compound; case; functional; remark; result
gaseous Ga(Me-amd)⁻; doublet, rearranged, anion of: (N,N'-dimethylacetamidinato)gallium; ωB97X-D3(BJ); the ion is at best metastable; energy of zero-point vibrations 3.557 eV
gaseous GeH3(NEtMe); name: (ethylmethylamino)germane; ωB97X-D3(BJ); -; energy of zero-point vibrations 3.670 eV
gaseous BHCl2⁻; doublet, anion of: dichloroborane; ωB97X-D3(BJ); -; energy of zero-point vibrations 0.355 eV
gaseous Sc(OMe)⁻; doublet, anion of: methoxoscandium; ωB97X-D3(BJ); -; "energy of zero-point vibrations 1.094 eV; minimum harmonic frequency ω_min 88 cm^-1; harmonic wavenumber of the highest-frequency mode 2985 cm^-1"
gaseous LuI3; name: lutetium triiodide; ωB97X-D3(BJ); -; energy of zero-point vibrations 0.044 eV
gaseous AlMe(NH3)⁺; doublet, cation of: ammine(methyl)aluminium; ωB97X-D3(BJ); -; energy of zero-point vibrations 2.021 eV
gaseous WCl5(OEt)⁻; doublet, anion of: pentachloro(ethoxo)tungsten; ωB97X-D3(BJ); -; energy of zero-point vibrations 2.105 eV
gaseous PbOF2⁺; doublet, cation of: difluorooxolead; ωB97X-D3(BJ); -; energy of zero-point vibrations 0.138 eV
gaseous CoH⁻; quartet, anion of: cobalt monohydride; ωB97X-D3(BJ); a ground state's spin is unsure; "energy of zero-point vibrations 0.090 eV; harmonic wave number ν̃_harm 1452 cm^-1"
gaseous VO(OMe)2⁻; triplet, anion of: dimethoxooxovanadium; ωB97X-D3(BJ); -; energy of zero-point vibrations 2.276 eV
gaseous FeBr(CO)4; name: bromotetracarbonyliron; ωB97X-D3(BJ); -; energy of zero-point vibrations 0.939 eV
gaseous PHCl2⁻; doublet, anion of: dichlorophosphine; ωB97X-D3(BJ); -; energy of zero-point vibrations 0.258 eV
gaseous Si2H4⁺; doublet, cation of: disilene; ωB97X-D3(BJ); -; "energy of zero-point vibrations 0.873 eV; minimum harmonic frequency ω_min 362 cm^-1; harmonic wavenumber of the highest-frequency mode 2364 cm^-1"
gaseous WF5(OEt)⁺; doublet, cation of: ethoxopentafluorotungsten; ωB97X-D3(BJ); the ion is at best metastable; energy of zero-point vibrations 2.208 eV
gaseous Mo(CO)5⁺; doublet, cation of: pentacarbonylmolybdenum; ωB97X-D3(BJ); -; energy of zero-point vibrations 1.100 eV
gaseous Ti(NMe2)(OH)2; name: (dimethylamido)dihydroxotitanium; ωB97X-D3(BJ); -; energy of zero-point vibrations 2.922 eV